1. YZrFe2Ge2C (space group Cm): r2SCAN largest magnetic moment from the spin density integrated over an atomic sphere 2.29 Bohr magnetons
2. Zr2Co2Al (space group Cmmm): r2SCAN largest magnetic moment from the spin density integrated over an atomic sphere 0.95 Bohr magnetons
3. FrFeCl3 (space group C2/c): r2SCAN+U+rVV10 largest magnetic moment from the spin density integrated over an atomic sphere 3.60 Bohr magnetons, energy of the lowest competing magnetic order relative to the lowest altermagnetic order -1.1 meV per magnetic atom
4. Ni3B7O13Cl (space group F-43c): r2SCAN+U largest magnetic moment from the spin density integrated over an atomic sphere 1.72 Bohr magnetons, mean spin-splitting energy over the uppermost 1 eV of the occupied bands 0.008 eV, splitting between spin-up and spin-down bands averaged over the bottom 1 eV of empty states 0.00 eV, energy of the lowest competing magnetic order relative to the lowest altermagnetic order 1.1 meV per magnetic atom
5. CsTlCoBr4 (space group P21/m): r2SCAN+U+rVV10 largest magnetic moment from the spin density integrated over an atomic sphere 2.58 Bohr magnetons
6. CrNi2 (space group Cmcm): r2SCAN largest magnetic moment from the spin density integrated over an atomic sphere 2.34 Bohr magnetons
7. MnFeRuGa (space group Cm): r2SCAN largest magnetic moment from the spin density integrated over an atomic sphere 3.40 Bohr magnetons, energy of the lowest competing magnetic order relative to the lowest altermagnetic order -29 meV per magnetic atom
8. KMn(SO4)2 (space group C2/m): r2SCAN+U largest magnetic moment from the spin density integrated over an atomic sphere 3.45 Bohr magnetons
9. Tl2CaMnCl6 (space group R-3): r2SCAN+U+rVV10 largest magnetic moment from the spin density integrated over an atomic sphere 4.48 Bohr magnetons
10. Ti3Sb (space group Pm-3m): r2SCAN largest magnetic moment from the spin density integrated over an atomic sphere 0.54 Bohr magnetons
11. NiZrF6 (space group R-3): r2SCAN+U largest magnetic moment from the spin density integrated over an atomic sphere 1.77 Bohr magnetons
12. Ti4CrSi3 (space group I4/mcm): r2SCAN largest magnetic moment from the spin density integrated over an atomic sphere 2.05 Bohr magnetons
13. MgCrP2O7 (space group C2): r2SCAN+U largest magnetic moment from the spin density integrated over an atomic sphere 3.21 Bohr magnetons
14. Ca3Cr2O7 (space group I4/mmm): r2SCAN+U largest magnetic moment from the spin density integrated over an atomic sphere 1.61 Bohr magnetons
15. FeZnGe4 (space group I4/mcm): r2SCAN largest magnetic moment from the spin density integrated over an atomic sphere 1.19 Bohr magnetons
16. V2RhAu (space group P4/mmm): r2SCAN largest magnetic moment from the spin density integrated over an atomic sphere 1.31 Bohr magnetons, mean spin-splitting energy over the uppermost 1 eV of the occupied bands 0.139 eV, splitting between spin-up and spin-down bands averaged over the bottom 1 eV of empty states 0.13 eV, maximum current spin polarization 18 %, energy of the lowest competing magnetic order relative to the lowest altermagnetic order 5.3 meV per magnetic atom
17. Cu3Ti(PO4)4 (space group Pm): r2SCAN largest magnetic moment from the spin density integrated over an atomic sphere 0.63 Bohr magnetons
18. Y4Co2Ga5 (space group P2/m): r2SCAN largest magnetic moment from the spin density integrated over an atomic sphere 1.36 Bohr magnetons
19. K2Li2NpSe4 (space group C2/m): r2SCAN+rVV10 largest magnetic moment from the spin density integrated over an atomic sphere 3.05 Bohr magnetons
20. Co8RhS8 (space group Fm-3m): r2SCAN largest magnetic moment from the spin density integrated over an atomic sphere 0.43 Bohr magnetons
21. SrMnPdAs2 (space group I-4m2): r2SCAN largest magnetic moment from the spin density integrated over an atomic sphere 3.86 Bohr magnetons
22. Bi4MnSe7 (space group C2/m): r2SCAN+rVV10 largest magnetic moment from the spin density integrated over an atomic sphere 4.34 Bohr magnetons
23. Ce2Pd2Cd (space group P4/mbm): r2SCAN largest magnetic moment from the spin density integrated over an atomic sphere 0.95 Bohr magnetons, energy of the lowest competing magnetic order relative to the lowest altermagnetic order -61 meV per magnetic atom
24. CaNiF4 (space group C2/c): r2SCAN+U largest magnetic moment from the spin density integrated over an atomic sphere 1.72 Bohr magnetons, energy of the lowest competing magnetic order relative to the lowest altermagnetic order -0.5 meV per magnetic atom
25. double perovskite Ca2InOsO6: r2SCAN largest magnetic moment from the spin density integrated over an atomic sphere 1.38 Bohr magnetons, energy of the lowest competing magnetic order relative to the lowest altermagnetic order -2.1 meV per magnetic atom
26. K3Pb2Cl8 (space group P-1): r2SCAN+rVV10 largest magnetic moment from the spin density integrated over an atomic sphere 0.18 Bohr magnetons
27. Sr3LuCrO6 (space group R-3c): r2SCAN+U largest magnetic moment from the spin density integrated over an atomic sphere 2.42 Bohr magnetons, mean spin-splitting energy over the uppermost 1 eV of the occupied bands 0.003 eV, splitting between spin-up and spin-down bands averaged over the bottom 1 eV of empty states 0.010 eV, energy of the lowest competing magnetic order relative to the lowest altermagnetic order 0.3 meV per magnetic atom
28. ZrMn4P2 (space group P42/mnm): r2SCAN largest magnetic moment from the spin density integrated over an atomic sphere 2.45 Bohr magnetons, mean spin-splitting energy over the uppermost 1 eV of the occupied bands 0.077 eV, splitting between spin-up and spin-down bands averaged over the bottom 1 eV of empty states 0.065 eV, maximum current spin polarization 11 %, energy of the lowest competing magnetic order relative to the lowest altermagnetic order 9.0 meV per magnetic atom
29. Na3Ni2FeO6 (space group C2/m): r2SCAN+U largest magnetic moment from the spin density integrated over an atomic sphere 3.97 Bohr magnetons
30. La3Mn4Si4 (space group I-43m): r2SCAN largest magnetic moment from the spin density integrated over an atomic sphere 3.35 Bohr magnetons, energy of the lowest competing magnetic order relative to the lowest altermagnetic order -42 meV per magnetic atom
31. Suzuki-type Li6VCl8: r2SCAN+U largest magnetic moment from the spin density integrated over an atomic sphere 2.49 Bohr magnetons
32. Mg6MnRh5 (space group Cmmm): r2SCAN largest magnetic moment from the spin density integrated over an atomic sphere 4.09 Bohr magnetons